DFT results

compound	space group	system	method	remark	me* [m₀]	expt.
TaSbO5	I4mm, No. 107	at 8 GPa	GGA-PBEsol	-	1.24	-
Pb2ZrTiO6	P4/mmm, No. 123	-	mBJ	doubtful	1.04	-
BP	P-6m2, No. 187	-	LDA	-	0.30	BP (zincblende, F-43m): electron mass = 0.67 m_e (300 K)
Sr2HfTiO6	I4/m, No. 87	+1.2% biaxial strain in the (001) plane	GGA-PBEsol	doubtful	0.73	-